First-principles data

compound & symmetry & system & method & remark & energy of substitution [eV] \\
\hline
GeSb4S7 & P-3m1 & Cu substituting for Ge, 1 in 4 & rev-vdW-DF2 & doubtful & 0.72 \\